DFT results

Crystal; Symmetry; Functional; Mean Bader charge (Nb) [e]; Mean Bader charge (V) [e]; Mean Bader charge (Se) [e]
Nb₂VSe₆; P-1, triclinic; r2SCAN+rVV10; 1.70; 1.29; -0.78